clean C54-TiSi2(001), MoCl5 adsorbed on a full inhibitor layer of ethanol (bound by EtOH → C2H5O* + H*; 5.1 per nm²), 1.57 nm² of surface per supercell / r2SCAN+rVV10 (remark: not checked against measurements; the adsorbed precursor is ionized, so this holds only at about one per cell; the slab has a lower form) / adsorption energy of the intact molecule, negative when bound -1.52 eV
pristine (100) surface of TiN, bis(N,N'-diisopropylacetamidinato)cobalt adsorbed, 1.78 nm² of surface per supercell / optB88-vdW//r2SCAN+rVV10 (remark: not checked against measurements; the adsorbed molecule has a nearly broken bond) / adsorption energy of the intact molecule, negative when bound -3.27 eV
amorphous HfO2 surface with an OH density of 6.7 nm⁻², ZrCl4 adsorbed on a full inhibitor layer of aniline (bound by aniline + OH* → C6H6N* + H2O; 4.2 per nm²), 1.19 nm² of surface per supercell / ωB97M-V//r2SCAN+rVV10 (remark: not checked against measurements; one patch of a glass that a learned potential made) / adsorption energy of the intact molecule, negative when bound -0.72 eV
clean (110) surface of tungsten, trichloro(cyclopentadienyl)hafnium adsorbed on a full inhibitor layer of (dimethylamino)trimethylsilane (bound by SiMe3(NMe2) → SiC5H14N* + ½ H2; 2.0 per nm²), 1.48 nm² of surface per supercell / rev-vdW-DF2//r2SCAN+rVV10 (remark: not checked against measurements) / adsorption energy of the intact molecule, negative when bound -0.48 eV
clean (111) surface of copper, triisobutylaluminium adsorbed on a full inhibitor layer of aniline (bound by aniline → C6H6N* + ½ H2; 5.4 per nm²), less one molecule per cell,, 1.48 nm² of surface per supercell / r2SCAN+rVV10 (remark: not checked against measurements) / adsorption energy of the intact molecule, negative when bound -0.66 eV
amorphous Ta2O5 with 4.7 OH per nm², carrying the product of O-H* + Ru(cymene)(chd) → O-Ru(cymene)(chd·H)*, H2 adsorbed, 1.27 nm² cell / ωB97M-V//r2SCAN+rVV10 (remark: not checked against measurements; one patch of a glass that a learned potential made; the slab has a lower form) / adsorption energy of the intact molecule, negative when bound -0.16 eV
hydroxyl-covered hexagonal La2O3(0001) (OH coverage 10.0 nm⁻²), MoF6 adsorbed, 1.20 nm² of surface per supercell / rev-vdW-DF2//r2SCAN+rVV10 (remark: not checked against measurements; includes a surface proton's move; the slab has a lower form; the surface has many forms, and lower ones may exist) / adsorption energy of the intact molecule, negative when bound -3.10 eV
O-precovered Ru(0001) (θ = 0.25 ML, hcp hollows, 2×2 structure), HfCl4 adsorbed on a full inhibitor layer of aniline (bound by aniline → C6H6N* + ½ H2; 4.0 per nm²), 1.76 nm² of surface per supercell / r2SCAN+rVV10 (remark: not checked against measurements) / adsorption energy of the intact molecule, negative when bound -0.44 eV
clean (110) surface of molybdenum, diethylzinc adsorbed on a full inhibitor layer of butanethiol (bound by BuSH → C4H9S* + ½ H2; 5.9 per nm²), 1.54 nm² of surface per supercell / optB88-vdW//r2SCAN+rVV10 (remark: not checked against measurements) / adsorption energy of the intact molecule, negative when bound -0.53 eV
amorphous Al2O3 surface with an OH density of 7.2 nm⁻², WOCl4 adsorbed on a full inhibitor layer of (dimethylamino)trimethylsilane (bound by SiMe3(NMe2) + H* → SiC3H9* + C2H7N; 2.7 per nm²), 1.11 nm² of surface per supercell / rev-vdW-DF2//r2SCAN+rVV10 (remark: not checked against measurements; one patch of a glass that a learned potential made; the slab has a lower form) / adsorption energy of the intact molecule, negative when bound -0.57 eV
amorphous SiO2 surface with an OH density of 4.1 nm⁻², bis(1-dimethylamino-2-propoxo)copper adsorbed, 1.45 nm² of surface per supercell / rev-vdW-DF2//r2SCAN+rVV10 (remark: not checked against measurements; one patch of a glass that a learned potential made; the slab has a lower form) / adsorption energy of the intact molecule, negative when bound -1.91 eV
bare TaN(100) (cubic, distorted), pyridine adsorbed, 1.54 nm² of surface per supercell / rev-vdW-DF2//r2SCAN+rVV10 (remark: not checked against measurements; a structure isn't fully relaxed; its electronic state is in doubt; the ideal slab's distortion is peculiar to this cell) / adsorption energy of the intact molecule, negative when bound -2.22 eV
wurtzite-structure (B4) CoO(0001) with 5.7 bridging OH per nm², standing in for the native oxide of cobalt, MoO2Cl2 adsorbed on a full inhibitor layer of butanethiol (bound by BuSH + OH* → C4H9S* + H2O; 5.7 per nm²), 1.40 nm² of surface per supercell / rev-vdW-DF2//r2SCAN+rVV10 (remark: not checked against measurements; this method nearly closes the oxide's gap) / adsorption energy of the intact molecule, negative when bound -0.31 eV
Si(100)-(2×1), with one OH and one H on each dimer, and every OH on the same side of the row, HfCl4 adsorbed on a full inhibitor layer of (dimethylamino)trimethylsilane (bound by SiMe3(NMe2) + H* → SiC3H9* + C2H7N; 3.4 per nm²), less one molecule per cell,, 1.18 nm² cell / HSE06-D3(BJ)//r2SCAN+rVV10 (remark: not checked against measurements) / adsorption energy of the intact molecule, negative when bound -1.14 eV
Si-OH/Ge-H-terminated Si0.5Ge0.5(100), every dimer having OH on its Si and H on its Ge, on alternate sides of the row, HfCl4 adsorbed on a full inhibitor layer of (dimethylamino)trimethylsilane (bound by SiMe3(NMe2) + H* → SiC3H9* + C2H7N; 3.3 per nm²), less one molecule per cell,, 1.22 nm² of surface per supercell / rev-vdW-DF2//r2SCAN+rVV10 (remark: not checked against measurements; one random arrangement of the alloy) / adsorption energy of the intact molecule, negative when bound -0.88 eV